First-principles data

the reaction CH3C(CH)C(CH2)CH3* → CH3C(C)C(CH2)CH3* + H* on Ru(10-15) was studied in rev-vdW-DF2, where its C-H distance in the transition state (breaking bond) equals 1.39 Å, its magnitude of the transition state's imaginary frequency (rigid slab) equals 645 cm-1, its net Bader charge on the adsorbate in the transition state equals -0.71 e and its zero-point correction to the forward barrier equals -0.11 eV.

the reaction CH* → C* + H* on Si-terminated tetragonal MoSi2(112) was studied in rev-vdW-DF2 (remark: the surface itself rearranges), where its C-H distance in the transition state (breaking bond) equals 1.83 Å, its magnitude of the transition state's imaginary frequency (rigid slab) equals 877 cm-1, its net Bader charge on the adsorbate in the transition state equals -2.12 e and its zero-point correction to the forward barrier equals -0.16 eV.